When the aqueous cleavage of the Ge-Si bond of Ge(GeH3)(SiH3)(OH)-SiH3 (a cluster model of SiGe) by F⁻ (3 further explicit waters, etchant at 1 mol/L, direct path with no adduct) is calculated with LC-ωPBE-D3(BJ)/SMD//B3LYP-D4 (remark: this method missed its lab check; rough, as its top isn't a saddle; ωB97M-V's barriers for Ge and SiGe are far above those from measured etch rates), the ΔG‡ at 25 °C (maximum rise in G from the reactants or any prior minimum) is 162.1 kJ mol⁻¹ and the common logarithm of the transition-state theory (TST) rate per bond per second in 1 molar etchant at 25 °C is -15.6.

When HN(CH3)2 adsorbed on Al-terminated θ-CuAl2(001) is calculated with optB88-vdW//rev-vdW-DF2 (remark: the same calculation in rev-vdW-DF2 missed its lab check), the chemisorption or physisorption energy (negative if bound) is -1.25 eV and the energy of formation from CH4(g), NH3(g) and H2(g) is 0.63 eV.

When the reaction C2H2* → 2 CH* on Ir(211) is calculated with harmonic transition-state theory on optB88-vdW//rev-vdW-DF2 (remark: the same calculation in rev-vdW-DF2 missed its lab check on barriers), the log₁₀ of the forward rate constant k_f (s⁻¹) at 200 °C is 1.6, the log₁₀ of the forward rate constant k_f (s⁻¹) at 300 °C is 3.6, the log₁₀ of the forward rate constant k_f (s⁻¹) at 400 °C is 5.1, the log10(k_rev/s⁻¹) at 300 °C, per site at unit coverages is 1.3 and the log10 of the reaction probability per incident gas molecule at 300 °C is 0.0.

We ran r2SCAN+rVV10 on BuSH adsorbed on bare β-Mo2N(001) (intact molecule, surface coverage 0.69 nm^-2) (remark: the surface is metastable, as it has a lower form; at best metastable, as a reacted form is lower in r2SCAN+rVV10) and found that its surface deformation energy is 0.15 eV, its adsorbate distortion energy is 0.04 eV, its interaction energy (E_int) of the distorted fragments, adsorbate and surface is -1.82 eV and its non-local dispersion part of the adsorption energy is -0.54 eV.